Task: estimate the r²SCAN+rVV10 result for a surface C atom (bonded to 3 H, and to N of the adsorbate; 1.0 Å below the adsorbate-free surface's top heavy atom) beside reacted NH (turned into CH4N (with CH3 from the slab, on Si)) on α-cristobalite SiO2(101) with OSiMe3 and OH coverages of 2.4 and 2.4 nm⁻² (0.61 nm⁻² coverage) (remark: one of several forms of this termination; other products may be lower).
Answer: shortest bond length C-H 1.09 Å, longest bond length C-H 1.10 Å and bond length C-N (to the adsorbate) 1.47 Å

Q: What does HSE06 give for a defect pair of Al-site Hf and Al-site Mg (Hf_{Al}–Mg_{Al}) in theta-aluminium oxide (charge-state-specific ground-state geometry) (remark: the supercell may bias an open shell's anisotropy; its two charges lie on unlike sites or axes; not checked against measurements)?
A: The transition level above the valence band top at a hydrostatic volume change of -1.5% (0/-1) is 6.180 eV, the transition level above the valence band top at a hydrostatic volume change of +1.5% (0/-1) is 6.132 eV, the transition level above the valence band top at -2% biaxial strain in the (001) plane (0/-1) is 6.356 eV, the transition level above the valence band top at +2% biaxial strain in the (001) plane (0/-1) is 5.963 eV, the transition level above the valence band top at -1% strain under uniaxial stress along [100] (0/-1) is 6.180 eV and the transition level above the valence band top at +1% strain under uniaxial stress along [100] (0/-1) is 6.134 eV.

Q: What does PBEsol give for the band of the O-H stretch of weakly hydrogen-bonded OH bonded to Ti (2 modes per cell) on anatase TiO2(001) bearing 4.7 terminal OH per nm² (slab model with a cell area of 1.3 nm²) (remark: not checked against measurements; the real surface's full reconstruction is left out)?
A: The infrared intensity (per cell, field normal to the surface) is 6.3 km/mol.

Q: What does RPBE on r²SCAN geometries give for an extra Re atom in amorphous TaC (relaxed from the largest voids, mean over sites) (remark: the same calculation in r2SCAN missed its lab check; a learned potential made the glass; the glass settled further at some sites; an estimate, as the glass settled further at some sites; other atoms move most in some hops; single hops understate the barrier to diffusion)?
A: The solution energy at the easiest hop's saddle (against bulk Re) is 1.58 eV.

Task: estimate the PBE0-D3(BJ)/SMD//B3LYP-D4 with no outer waters result for the aqueous-phase ligand substitution [Co(H2O)6]²⁺ + C4H5NO4²⁻ → [Co(C4H5NO4)(H2O)3] + 3 H2O (ligand, in any protonation state: L-aspartate) (remark: the same calculation in ωB97M-V/SMD missed its lab check; the method's mean absolute error on like measurements is 10.0 log units).
Answer: log10 of the binding constant at 25 °C 21.0

Q: What does PBE0-D3(BJ)//ωB97X-D3(BJ) give for the reactant complex of the gas-phase ligand exchange MoHCl3 + BH3 → MoH2Cl2 + BH2Cl (triplet) (remark: not checked against measurements)?
A: The enthalpy at 298 K relative to the separated reactants is -127.1 kJ/mol.

Q: What does DD-r²SCAN give for a defect pair of a substitutional In dopant and a substitutional Te dopant (In_{Si}–Te_{Si}) in elemental silicon (Si) (net spin moment: 0 μB for charge +1, 1 μB for charge 0) (remark: depends on the cell's size; such values missed their lab check)?
A: The relaxation energy (charge +1, from the geometry of charge 0) is 0.04 eV, the Huang Rhys factor (charge +1, from the geometry of charge 0) is 3.2, the effective phonon energy (charge +1, along the +1/0 configuration coordinate) is 14 meV, the relaxation energy (charge 0, from the geometry of charge +1) is 0.03 eV, the Huang Rhys factor (charge 0, from the geometry of charge +1) is 2.7 and the effective phonon energy (charge 0, along the +1/0 configuration coordinate) is 12 meV.

Task: estimate the HSE06 result for Al on Si's site next to vanadium (V, which isn't a vacancy) on Si's site in 4H-SiC [P63mc] (in its lowest form at each charge) (remark: the pair may not be bound; not checked against measurements).
Answer: change in formation energy at a hydrostatic volume change of -1.5% (charge -2, Fermi level at the valence band top) 225 meV, change in formation energy at a hydrostatic volume change of +1.5% (charge -2, Fermi level at the valence band top) -220 meV, change in formation energy at -2% biaxial strain in the (001) plane (charge -2, Fermi level at the valence band top) 447 meV, change in formation energy at +2% biaxial strain in the (001) plane (charge -2, Fermi level at the valence band top) -814 meV, change in formation energy at -1% strain under uniaxial stress along [100] in the most favourable orientation (charge -2, Fermi level at the valence band top) -18 meV and change in formation energy at +1% strain under uniaxial stress along [100] in the most favourable orientation (charge -2, Fermi level at the valence band top) -200 meV

Q: What does RPBE + harmonic transition-state theory on rescaled rev-vdW-DF2 geometries and vibrations give for Cl diffusion into the Sc-terminated ScSi(010) surface (axes c < a < b, 1.7 Cl atoms/nm², from its most stable site on the surface to that 2.15 to 4.3 Å deep) (remark: not checked against measurements; the saddle leads to a state with a displaced host atom)?
A: The log10 of the rate constant in s⁻¹ (200 °C) is -50.1, the log10 of the rate constant in s⁻¹ (300 °C) is -39.2 and the log10 of the rate constant in s⁻¹ (400 °C) is -31.6.

Q: What does HISS give for C_O with added H near the a-Al2O3/a-InGaZnO4 interface (0.1 angstroms inside the InGaZnO4 (amorphous) from interface 2) (remark: one site in one model; a metastable level in HSE06; the glass itself may hold the carrier; the passivant doesn't stay bonded at the defect; its depth differs with its charge; the same calculation in HSE06 missed its lab check)?
A: The transition level above valence band of amorphous InGaZnO4 (+1/0) is 3.51 eV.

Task: estimate the r²SCAN+rVV10 result for GaN(0001), with NH2 on three in four of the top Ga atoms and NH3 on the rest, after adsorbing 7.6 HCl per nm² (1.05 nm² cell) (remark: a rebuilt layer, which a real surface needn't reach; the polar slab has an unscreened field).
Answer: mean Bader charge (added Cl held by hydrogen bonds alone) -0.78 e

Task: estimate the HSE06-D3(BJ)//r²SCAN+rVV10 result for the ligand transfer Cl* + HCOOH → HCOO* + HCl, which hands HCOO to a top Hf atom (originally bonded to 4 O and 3 Cl) on chlorinated monoclinic HfO2(-111), with 9.2 Cl per nm² (1.31 nm² cell) (remark: not checked against measurements; a far lower form of the product probably exists; includes a rearrangement after desorption; includes the strain of a crowded layer; the product has a lower form).
Answer: desorption energy of the gaseous product -0.16 eV

Q: What does r2SCAN give for an O atom (bonded to 4 Zn; 3.04 Å from the defect) at an O vacancy with one H 3.0 Å away (charge -1; as H on metal; the missing O was bonded to 1 In and 3 Zn; the metals nearest to the vacant site are Zn at 1.4 Å, Zn at 1.5 Å, In at 2.1 Å, Zn at 2.5 Å and Zn at 3.2 Å) in amorphous In-Zn mixed oxide with a molar In-to-Zn ratio of 1:3 (remark: not checked against measurements; a learned potential made the glass; it may ionize in a larger cell; metals trap two of the electrons, and in HSE06 such forms are almost never as stable as charge +1; without the cell's charged background, about 0.2 eV higher per unit of positive charge; with the core hole its sign may differ)?
A: The initial-state O 1s binding-energy shift (relative to its element's mean in the defect-free film) is 0.23 eV and the initial-state O 1s binding-energy shift (relative to the same atom without the defect) is -0.26 eV.

Q: What does RPBE//r²SCAN+rVV10 give for the reaction H2S(g) → S(surface) + H2(g) on initially bare TiN(100), after adsorbing 1.4 S per nm² (0.71 nm² cell) (remark: not checked against measurements; a rebuilt layer, which a real surface needn't reach)?
A: The mean reaction energy (from zero up to this coverage) is -0.55 eV.

Task: estimate the HISS result for Zr-site Ag (Ag_{Zr}) in monoclinic zirconium oxide (net spin moment: 0 μB for charge +1, 1 μB for charge 0) (remark: the same atoms are lower as another defect; the spin is unsure; one charge is never the lowest (negative U); one vibration describes it poorly; from an extrapolated curve; such values missed their lab check).
Answer: Huang Rhys factor (charge +1, from the geometry of charge 0) 46

Q: What does RPBE ΔSCF on r²SCAN+rVV10 geometries give for a W atom (in C5O5W; bonded to 5 C, and to 4 Cu of the surface) of reacted W(CO)6 (split into C5O5W (on Cu) and CO (on Cu)) on clean Cu(100) surface (0.99 nm⁻² coverage) (remark: its lab check passed, but had no case like this; its calibration, in a metal, may not carry over; other products may be lower; less sure for a transition metal in a compound)?
A: The core-level W 4f7/2 binding energy (from the Fermi level, calibrated to one measured line) is 31.34 eV.